Computed values

With DFT-HSE06, we obtain for Ge₂As [R-3m] a theoretical band gap of 0.00 eV.
With GLLB-SC, we obtain for Mg₂NiH₄ [I-42m] a theoretical band gap in GLLB-SC of 0.47 eV. Experiment gives Mg2NiH4 (low-temperature monoclinic, C2/c) a band gap of 1.68 eV (powder, resistivity and reflection).
Calculations on MgBe2P2 [P-3m1] with G0W0@r2SCAN, before the exciton yield a theoretical band gap by G0W0, before the exciton of 1.69 eV.
Calculations on KRhTe2 [R-3m] with DFT-HSE06 yield a theoretical band gap of 1.02 eV.
With DFT-HSE06, we obtain for Ca₂PbMoO₆ [Pc] a theoretical least direct gap of 3.27 eV and a theoretical band gap with spin-orbit coupling of 3.12 eV.
Calculations on ScTiN₂ [R-3m] with DFT-r2SCAN yield a volume of 10.3 Å³/atom.
Calculations on MoSe₂ [P6₃/mmc] with HSE06+D3 yield a net moment of 0.00 μB/atom.
Calculations on BaBi₂Sb [P4/mmm] (wavelength: 532, thickness: 10) with DFT-PBEsol yield a chroma C* of 6, a share of sunlight that a flat surface absorbs of 25 %, a transmittance of daylight through a film 10 nm thick of 29 %, a width of the hyperbolic range of photon energy of 0.00 eV and a contrast of the reflectance between polarisations at 532 nm of 2 points.
With r2SCAN, averaged at 300 K, we obtain for CaGeN₂ [Pna2₁] a mean hole mass of 3.45 mₑ.
With DFT-HSE06, we obtain for InSiS [R-3m] a volume of 26.1 Å³/atom.
With DFT-r2SCAN, we obtain for Zr2NH [P3m1] a theoretical band gap of 0.00 eV.
Calculations on RhHg₂ [P4/mmm] with DFT-PBEsol yield a phonon-limited resistivity at 300 K along the best direction of 4.36 μΩ cm, a ratio of the highest to the lowest resistivity by direction of 1.72, a phonon-limited resistivity at 77 K by Ziman's formula of 1.04 μΩ cm, a rise of the phonon-limited resistivity with temperature at 300 K of 0.35 % per K, a Drude lifetime of the electrons at 300 K of 33.6 fs and a plasma energy in PBEsol of 5.36 eV.